| Formula | Space group | Case | Functional | Remark | A_iso(¹⁷⁷Hf) [MHz] | ¹⁷⁷Hf anisotropic hyperfine parameter b (A∥ = a + 2b) [MHz] |
|---|---|---|---|---|---|---|
| monoclinic HfO2 | P21/c | Mg on Hf's site next to Si on Hf's site, charge -1, spin 1/2, about C1 symmetry, nucleus: Hf with 7 O at 2.06 to 2.24 Å, 3.06 Å from the atom with the most spin | DD-PBE0 on HSE06 geometries | this charge is never the stable one; the isotropic part lacks core polarization | -8.66 | -0.41 |